Q: What does LDA give for SrYSi₂ (Amm2)?
A: The density of states within about 0.4 eV of the Fermi level is 0.585 states/eV per atom and the energy of mixing from YSi and SrSi in the Cmcm structure is 99.95 meV/atom.

Task: estimate the PET-OMat-S (machine-learned potential) result for NaInTe₂ (R3̄m) (remark: without LO-TO splitting).
Answer: top optical phonon 157 cm⁻¹

Q: What does rVV10 give for TiP₂O₆F₂ (P3̄m1) (-0.75% isotropic strain within the (0001) plane)?
A: The volume is 13 Å³ per atom.

Task: estimate the r²SCAN result for In₅AlAs₆ (P3m1) (uniaxial strain ε = -0.75% along [11̄00]).
Answer: volume 27 Å³ per atom

Q: What does GGA-PBEsol give for Cd₂Hg₂SeTe₃ (P3m1) (remark: without LO-TO splitting)?
A: The top optical phonon is 178 cm⁻¹.

Q: What does GGA-PBEsol give for RbAgInF₆ (C2)?
A: The volume is 19 Å³ per atom.

Task: estimate the r²SCAN result for Sn₂HfSiO₈ (Cmm2).
Answer: mean electron mass 0.34 electron masses

Task: estimate the GGA-PBEsol result for Cu₃Si (P4/mmm) (in the unit cell of Ru₃Si).
Answer: resistivity times mean free path, ρλ (in the basal plane) 7.818 10⁻¹⁶ Ω m² and resistivity times mean free path, ρλ (along c) 10.42 10⁻¹⁶ Ω m²

Task: estimate the PET-OMat-S (machine-learned potential) result for W₂MoGeC₄ (P3m1).
Answer: lowest optical phonon at the zone centre (negative if imaginary) 40.69 cm⁻¹

Task: estimate the HSE06+BSE result for SrHfO3 (Cmcm) (-1.5% biaxial strain in the (010) plane).
Answer: refractive index at 589 nm with excitons 2.113

Task: estimate the r²SCAN result for ZnInAl (P4/nmm).
Answer: elastic constant C33 100.6 GPa, elastic constant C44 18.83 GPa, Poisson's ratio (Hill average) 0.364, longitudinal speed of sound in a polycrystal 3.802 km/s, transverse speed of sound in a polycrystal 1.758 km/s and elastic Debye temperature 220.8 K

Q: What does PET-OMat-S (machine-learned potential) give for BaNi₂Cu₃ (P6/mmm) (remark: without LO-TO splitting)?
A: The top optical phonon is 239 cm⁻¹.

Task: estimate the N12 result for MnS₂ (R3̄m) (+2.4% isotropic strain within the (0001) plane).
Answer: net moment 1.0 μB per atom

Task: estimate the GGA-PBEsol result for CsRbNaAlH₆ (F4̄3m) (+0.5% isotropic strain within the (001) plane).
Answer: energy relative to the unstrained cell 0.112 meV/atom and mean in-plane stress, positive in tension 0.245 GPa

Task: estimate the r²SCAN result for Rb2TeO3 (P321) (+1.5% biaxial strain in the (0001) plane) (remark: without LO-TO splitting).
Answer: top optical phonon 763 cm⁻¹

Q: What does r2SCAN+D3(BJ) give for SnGe₃ (P3m1) (uniaxial strain ε = -3% along [112̄0])?
A: The density of states within about 0.2 eV of the Fermi level is 0.058 states/eV per atom.

Q: What does EAM (force field) give for PtAl₅ (C2/m) (remark: without LO-TO splitting)?
A: The top optical phonon is 324 cm⁻¹.

Q: What does GGA-PBEsol give for W3Ag (Immm)?
A: The density of states within about 0.2 eV of the Fermi level is 0.654 states/eV per atom, the mean Fermi velocity is 4.145 10⁵ m/s, the shear modulus (Hill average) is 90.52 GPa, the Young's modulus (Hill average) is 243.6 GPa, the Drude plasma energy (mean over directions) is 4.745 eV and the resistivity times mean free path, ρλ (mean over directions) is 10.53 10⁻¹⁶ Ω m².

Task: estimate the GGA-PBEsol result for Mg₂STe (R3m) (+3% isotropic strain within the (0001) plane).
Answer: lowest optical phonon at the zone centre (negative if imaginary) 62.33 cm⁻¹, mean lattice thermal conductivity at 300 K 8.165 W/(m K), lattice thermal conductivity across the c axis at 300 K 8.952 W/(m K), lattice thermal conductivity along the c axis at 300 K 6.590 W/(m K) and mean lattice thermal conductivity at 300 K with a single isotope of each element 8.520 W/(m K)

Task: estimate the HSE result for Y2SbSe (C2/m).
Answer: density of states within about 0.4 eV of the Fermi level 0.339 states/eV per atom and highest zone-centre vibration of the computed cell 191.2 cm⁻¹

Q: What does vdW-DF2 give for Hf2ZrSnSe8 (P3m1)?
A: The energy of formation is -1.1 eV per atom.

Task: estimate the PET-MAD-S 1.6 (machine-learned potential) result for Cu₃GeN (Pm3̄m).
Answer: lowest optical phonon at the zone centre (negative if imaginary) -70.37 cm⁻¹

Q: What does r2SCAN+D3(BJ) give for V₂MoWO₁₀ (P4̄) (remark: not the ground state)?
A: The highest zone-centre vibration of the computed cell is 1007 cm⁻¹, the largest spin moment on one atom is 0.735 μB and the energy of mixing from VMoO5 and VWO5 in the P4/n structure is 0.164 meV/atom.

Task: estimate the GGA-PBEsol result for Al₂S₂Se (I4₁md).
Answer: hole mass (harmonic mean over directions) 1.834 m_e, shear modulus (Hill average) 19.57 GPa, Young's modulus (Hill average) 47.94 GPa, elastic constant C11 70.21 GPa and elastic constant C12 10.18 GPa

Q: What does r²SCAN give for Mg₃ZnO₂S₂ (C2)?
A: The lowest optical phonon at the zone centre (negative if imaginary) is 127.6 cm⁻¹, the mean electronic relative permittivity is 3.963 and the long-wavelength refractive index (mean over directions) is 1.991.

Q: What does HSE give for Pd2Ag2Zn (I4/mmm)?
A: The energy of formation is -0.4 eV per atom.

Task: estimate the HSE result for GaAl₄N₅ (R3m) (at 4 GPa).
Answer: calculated smallest direct gap 4.691 eV

Task: estimate the PET-OMAD-S (machine-learned potential) result for Zr₄N₃ (Cmmm).
Answer: energy of formation -1.8 eV per atom

Task: estimate the optB88-vdW result for SrAg5 (P6/mmm).
Answer: density of states within about 0.2 eV of the Fermi level 0.411 states/eV per atom

Q: What does vdW-DF3-opt1 give for BaMgGa (P4/nmm)?
A: The density of states within about 0.2 eV of the Fermi level is 0.779 states/eV per atom.

Q: What does HSE give for NiZrF₆ (R3̄m) (in the unit cell of PdZrF₆)?
A: The largest spin moment on one atom is 1.841 μB.

Task: estimate the TASK result for AlB₂PAs₂ (Imm2) (uniaxial strain ε = +1.2% along [010]).
Answer: calculated smallest direct gap 2.022 eV